crystal  system  method  remark  result
SiH2I adsorbed on Si-terminated PtSi(011) (axes b < a < c) precovered with 6.3 Cl per nm²  A = 1.58 nm²  rev-vdW-DF2  -  shortest adsorbate-to-substrate Si–Pt bond distance 2.42 Å; longest Si-H bond length in the adsorbate 1.49 Å; Si–I bond length in the adsorbate 2.49 Å
SiCl<sub>4</sub> on p(2×2)-O/Pt(111), 0.25 ML O in fcc hollows  adsorbed without dissociation, 0.94/nm²  r²SCAN+rVV10  partly dissociated, with a bond stretched by over 18%; at best metastable, as a reacted form is lower in r2SCAN+rVV10; a bond of the surface opens  shortest Si(adsorbate)-Pt(surface) bond length 2.51 Å; shortest Cl(adsorbate)-Pt(surface) bond length 2.37 Å; shortest Si(adsorbate)-O(surface) bond length 1.73 Å; maximum change in Si–Cl bond length upon adsorption 0.380 Å